When Ca$_{2}$N$_{5}$NbW (Cmc2$_{1}$) is calculated with DFT-r2SCAN, the Bader partial charge averaged over Ca sites is 1.53 e, the Bader partial charge averaged over Nb sites is 2.30 e, the Bader partial charge averaged over W sites is 2.43 e and the Bader partial charge averaged over N sites is -1.56 e.

When La2Pd2AsP (P-6m2) is calculated with DFT-r2SCAN, the Bader partial charge averaged over La sites is 1.66 e, the Bader partial charge averaged over Pd sites is -0.63 e, the Bader partial charge averaged over As sites is -0.97 e and the Bader partial charge averaged over P sites is -1.10 e.

We ran DFT-r2SCAN on Y2PdPt4Al3 (P-4m2) and found that its Bader partial charge averaged over Y sites is 1.84 e, its Bader partial charge averaged over Pd sites is -0.66 e, its Bader partial charge averaged over Pt sites is -2.13 e and its Bader partial charge averaged over Al sites is 1.84 e.

When Ir$_{2}$La$_{3}$Mg$_{3}$Pt (P$\bar{6}$2m) is calculated with DFT-r2SCAN, the Bader partial charge averaged over La sites is 1.33 e, the Bader partial charge averaged over Mg sites is 1.40 e, the Bader partial charge averaged over Ir sites is -2.45 e and the Bader partial charge averaged over Pt sites is -3.31 e.

When EuI$_{6}$Sr$_{2}$ (C2/m) is calculated with r2SCAN+rVV10, the Bader partial charge averaged over Sr sites is 1.54 e, the Bader partial charge averaged over Eu sites is 1.47 e and the Bader partial charge averaged over I sites is -0.76 e.

When Au$_{5}$Ca$_{4}$Zn$_{3}$ (Pm) is calculated with DFT-r2SCAN, the Bader partial charge averaged over Ca sites is 1.42 e, the Bader partial charge averaged over Au sites is -1.16 e and the Bader partial charge averaged over Zn sites is 0.04 e.

We ran DFT-r2SCAN on Au$_{4}$Pd$_{3}$Y (Immm) and found that its Bader partial charge averaged over Y sites is 1.79 e, its Bader partial charge averaged over Pd sites is -0.29 e and its Bader partial charge averaged over Au sites is -0.23 e.

We ran DFT-r2SCAN on Cr$_{2}$NZn (R3m) and found that its Bader partial charge averaged over Cr sites is 0.92 e, its Bader partial charge averaged over Zn sites is -0.27 e and its Bader partial charge averaged over N sites is -1.56 e.

We ran DFT-r2SCAN on CaZn11 (I41/amd) and found that its Bader partial charge averaged over Ca sites is 1.39 e and its Bader partial charge averaged over Zn sites is -0.13 e.

We ran r2SCAN+U on CaFeO$_{14}$P$_{4}$V (P1) and found that its Bader partial charge averaged over Ca sites is 1.67 e, its Bader partial charge averaged over Fe sites is 2.08 e, its Bader partial charge averaged over V sites is 2.09 e, its Bader partial charge averaged over P sites is 3.88 e and its Bader partial charge averaged over O sites is -1.53 e.

When NbS$_{2}$ (niobium(IV) sulfide) (P$\bar{6}$m2) is calculated with r2SCAN+rVV10, the Bader partial charge averaged over Nb sites is 1.73 e and the Bader partial charge averaged over S sites is -0.87 e.

When Ca$_{2}$Cl$_{7}$Rb$_{3}$ (I4/mmm) is calculated with r2SCAN+rVV10, the Bader partial charge averaged over Rb sites is 0.89 e, the Bader partial charge averaged over Ca sites is 1.58 e and the Bader partial charge averaged over Cl sites is -0.83 e.

When Ca$_{4}$Ni (Ibam) is calculated with DFT-r2SCAN, the Bader partial charge averaged over Ca sites is 0.78 e and the Bader partial charge averaged over Ni sites is -3.11 e.

When C4H5N3S (P21/c) is calculated with r2SCAN+rVV10, the Bader partial charge averaged over C sites is 0.48 e, the Bader partial charge averaged over H sites is 0.10 e, the Bader partial charge averaged over N sites is -0.87 e and the Bader partial charge averaged over S sites is 0.16 e.

We ran DFT-r2SCAN on Co$_{6}$Fe$_{5}$Zn (Immm) and found that its Bader partial charge averaged over Fe sites is 0.27 e, its Bader partial charge averaged over Co sites is -0.25 e and its Bader partial charge averaged over Zn sites is 0.13 e.

We ran DFT-r2SCAN on F$_{22}$Sr$_{5}$Zr$_{3}$ (P2$_{1}$2$_{1}$2) and found that its Bader partial charge averaged over Sr sites is 1.74 e, its Bader partial charge averaged over Zr sites is 2.91 e and its Bader partial charge averaged over F sites is -0.79 e.

We ran DFT-r2SCAN on Ce$_{7}$Rh$_{3}$ (P6$_{3}$mc) and found that its Bader partial charge averaged over Ce sites is 0.77 e and its Bader partial charge averaged over Rh sites is -1.80 e.

We ran DFT-r2SCAN on Ga$_{8}$Pd$_{2}$Pt (C2/m) and found that its Bader partial charge averaged over Pd sites is -0.72 e, its Bader partial charge averaged over Pt sites is -1.27 e and its Bader partial charge averaged over Ga sites is 0.34 e.

When InIr$_{2}$RhY$_{3}$Zn$_{2}$ (Amm2) is calculated with DFT-r2SCAN, the Bader partial charge averaged over Y sites is 1.70 e, the Bader partial charge averaged over Rh sites is -1.29 e, the Bader partial charge averaged over Ir sites is -1.92 e, the Bader partial charge averaged over Zn sites is -0.04 e and the Bader partial charge averaged over In sites is 0.12 e.

We ran DFT-r2SCAN on Ba$_{2}$CuGa$_{7}$ (P$\bar{4}$m2) and found that its Bader partial charge averaged over Ba sites is 1.20 e, its Bader partial charge averaged over Cu sites is -0.32 e and its Bader partial charge averaged over Ga sites is -0.30 e.

When AlAu$_{2}$Zn$_{2}$ (Cmc2$_{1}$) is calculated with DFT-r2SCAN, the Bader partial charge averaged over Au sites is -1.36 e, the Bader partial charge averaged over Zn sites is 0.42 e and the Bader partial charge averaged over Al sites is 1.87 e.

When RhTa$_{2}$Ti$_{5}$ (Fmm2) is calculated with DFT-r2SCAN, the Bader partial charge averaged over Ti sites is 0.88 e, the Bader partial charge averaged over Ta sites is -1.15 e and the Bader partial charge averaged over Rh sites is -2.10 e.

We ran DFT-r2SCAN on Am$_{2}$ClO$_{2}$ (P$\bar{3}$m1) and found that its Bader partial charge averaged over Am sites is 1.77 e, its Bader partial charge averaged over O sites is -1.36 e and its Bader partial charge averaged over Cl sites is -0.83 e.

We ran DFT-r2SCAN on F$_{6}$In$_{2}$SnZn (R$\bar{3}$) and found that its Bader partial charge averaged over Zn sites is 1.50 e, its Bader partial charge averaged over In sites is 0.99 e, its Bader partial charge averaged over Sn sites is 1.40 e and its Bader partial charge averaged over F sites is -0.81 e.

We ran DFT-r2SCAN on C$_{2}$S$_{2}$Sc$_{3}$Y (P3m1) and found that its Bader partial charge averaged over Y sites is 1.83 e, its Bader partial charge averaged over Sc sites is 1.79 e, its Bader partial charge averaged over C sites is -2.19 e and its Bader partial charge averaged over S sites is -1.41 e.

When Tl2FeRhO6 (R3) is calculated with r2SCAN+U, the Bader partial charge averaged over Tl sites is 1.56 e, the Bader partial charge averaged over Fe sites is 1.93 e, the Bader partial charge averaged over Rh sites is 1.45 e and the Bader partial charge averaged over O sites is -1.08 e.

When BCl$_{4}$KO$_{12}$S$_{4}$ (Cc) is calculated with DFT-r2SCAN, the Bader partial charge averaged over K sites is 0.93 e, the Bader partial charge averaged over B sites is 2.45 e, the Bader partial charge averaged over S sites is 3.51 e, the Bader partial charge averaged over Cl sites is -0.21 e and the Bader partial charge averaged over O sites is -1.38 e.

We ran DFT-r2SCAN on EuO$_{16}$P$_{4}$Y$_{3}$ (Cm) and found that its Bader partial charge averaged over Eu sites is 2.24 e, its Bader partial charge averaged over Y sites is 2.35 e, its Bader partial charge averaged over P sites is 3.88 e and its Bader partial charge averaged over O sites is -1.55 e.

When HfMoNbZn (P4mm) is calculated with DFT-r2SCAN, the Bader partial charge averaged over Hf sites is 1.16 e, the Bader partial charge averaged over Nb sites is 0.59 e, the Bader partial charge averaged over Mo sites is -0.90 e and the Bader partial charge averaged over Zn sites is -0.84 e.

We ran DFT-r2SCAN on Cr$_{2}$Ga$_{4}$Hf (I4/mmm) and found that its Bader partial charge averaged over Hf sites is 1.37 e, its Bader partial charge averaged over Cr sites is 0.49 e and its Bader partial charge averaged over Ga sites is -0.59 e.

When Ca2PdZn3 (R-3m) is calculated with DFT-r2SCAN, the Bader partial charge averaged over Ca sites is 1.31 e, the Bader partial charge averaged over Pd sites is -1.16 e and the Bader partial charge averaged over Zn sites is -0.49 e.

When CLa$_{6}$N$_{3}$O$_{2}$ (C2/m) is calculated with DFT-r2SCAN, the Bader partial charge averaged over La sites is 1.74 e, the Bader partial charge averaged over C sites is -2.01 e, the Bader partial charge averaged over O sites is -1.46 e and the Bader partial charge averaged over N sites is -1.83 e.